Computed values

We ran r2SCAN on Zr6Al2GaC3 in C2/m (-3% biaxial strain in the (001) plane, other dimensions held) (remark: without LO-TO splitting) and found that its highest-frequency Γ mode without LO–TO splitting is 628 1/cm.
We ran r2SCAN on Ta$_3$P$_5$ in Cmcm (-1.5% isotropic strain within the (010) plane) (remark: without LO-TO splitting) and found that its highest-frequency Γ mode without LO–TO splitting is 430 1/cm.
We ran PET-MAD-S 1.6 (machine-learned potential) on Pt$_2$Sn$_2$S$_7$Te in Cm (+5.4% shear deformation between [001] and [010]) (remark: without LO-TO splitting) and found that its highest-frequency Γ mode without LO–TO splitting is 328 1/cm.
When Pb$_2$RuBaO$_6$ in R-3 (lattice parameters set to CaRuPb$_2$O$_6$ values) is calculated with PBEsol (remark: doubtful; without LO-TO splitting), the highest-frequency Γ mode without LO–TO splitting is 736 1/cm.
When InGa3N4 in P3m1 is calculated with r2SCAN (remark: without LO-TO splitting), the highest-frequency Γ mode without LO–TO splitting is 726 1/cm.
When Hg$_2$Cd$_3$S$_3$Se$_2$ in R3m is calculated with PET-OMat-S (machine-learned potential) (remark: without LO-TO splitting), the highest-frequency Γ mode without LO–TO splitting is 265 1/cm.
When Al$_5$Hf in Cmmm (-1% strain applied along the [001] axis) is calculated with PBEsol (remark: without LO-TO splitting), the highest-frequency Γ mode without LO–TO splitting is 328 1/cm.
When FeB$_2$ in Pmmn (lattice parameters set to RuB$_2$ values) is calculated with PET-OMat-S (machine-learned potential) (remark: without LO-TO splitting), the highest-frequency Γ mode without LO–TO splitting is 722 1/cm.